formula & system & method & remark & energy change on going from the flat-lying to the heaped or upright form [eV] \\
\hline
Sn_6 cluster on a 1T-HfS$_{2}$ monolayer & no reaction with the surface & GGA-PBEsol & the same calculation in r2SCAN+rVV10 missed its lab check & -0.31 \\
a 3-atom Mg cluster on TiN(111), with a full layer of O in the places of the next N & unreacted with the surface & r2SCAN+rVV10 & this method missed its lab check; an idealized termination & 1.50 \\
a 6-atom Nb cluster on bare Si(100), with buckled dimers (p(2×2)) & unreacted with the surface & GGA-PBEsol & the same calculation in r2SCAN+rVV10 missed its lab check; an atom lies within the surface; rests on an intact structure that is metastable against reacting with the surface; the flat form isn't level & 0.26 \\
niobium cluster (n = 2) on a monolayer MoTe$_{2}$ support & no reaction with the surface & rev-vdW-DF2 & the same calculation in r2SCAN+rVV10 missed its lab check; rests on an intact structure that is metastable against reacting with the surface; the heaped form may be barely stable, or a saddle; the flat form isn't level & 0.72 \\
Zn_5 on β-Si$_{3}$N$_{4}$(10$\bar{1}$0) (4.5 NH$_{2}$ nm⁻² and 4.5 NH nm⁻²) & no reaction with the surface & GGA-PBEsol & the same calculation in r2SCAN+rVV10 missed its lab check; the flat form isn't level & -1.33 \\
InP(110)-supported Au_2 cluster (bare support) & no reaction with the surface & GGA-PBEsol & the same calculation in r2SCAN+rVV10 missed its lab check & 1.63 \\
a 6-atom Sb cluster on monolayer MoSe2 & unreacted with the surface & HSE06+D3(BJ)//r2SCAN+rVV10 & the same calculation in r2SCAN+rVV10 missed its lab check; the flat form isn't level & -1.81 \\
MgO(100)-supported Mg_4 cluster (bare support) & no reaction with the surface & GGA-PBEsol & the same calculation in r2SCAN+rVV10 missed its lab check; a larger cell may hold a lower, longer shape & -0.34 \\
RuAl(110)-supported Sn_4 cluster (bare support) & no reaction with the surface & RPBE & the same calculation in r2SCAN+rVV10 missed its lab check & 1.14 \\
Pd_5 adsorbed on pristine rutile TiO$_{2}$(110) & no reaction with the surface & GGA-PBEsol & the same calculation in r2SCAN+rVV10 missed its lab check; depends on the slab's thickness & -1.00 \\
tungsten cluster (n = 4) on a bare monoclinic-phase WO$_{3}$(001) substrate & no reaction with the surface & rev-vdW-DF2 & the same calculation in r2SCAN+rVV10 missed its lab check; may include a change of the surface itself; an atom lies within the surface; rests on an intact structure that is metastable against reacting with the surface & 0.30 \\
a 6-atom Sb cluster on bare TiC(100) & unreacted with the surface & r2SCAN+rVV10 & this method missed its lab check; a larger cell may hold a lower, longer shape & 1.04 \\
ZrN(100)-supported Ta_4 cluster (bare support) & no reaction with the surface & r2SCAN+rVV10 & this method missed its lab check; the program warned about an electronic state & 3.04 \\
supported Pt_4 cluster on the θ-TaN(0001) surface with a complete NH layer in the next N positions & no reaction with the surface & RPBE & the same calculation in r2SCAN+rVV10 missed its lab check; a lower flat form between the capping groups may have been missed; another search's cluster is lower in this method; a larger cell may hold a lower, longer shape; rests on an intact structure that is metastable against reacting with the surface; an idealized termination & -0.08 \\
GaN(10$\bar{1}$0)-supported Re_4 cluster (bare support) & no reaction with the surface & HSE06+D3(BJ)//r2SCAN+rVV10 & the same calculation in r2SCAN+rVV10 missed its lab check & 0.54 \\
NiAl(110)-supported Zn_5 cluster (bare support) & no reaction with the surface & RPBE & the same calculation in r2SCAN+rVV10 missed its lab check; the flat form isn't level & 0.57 \\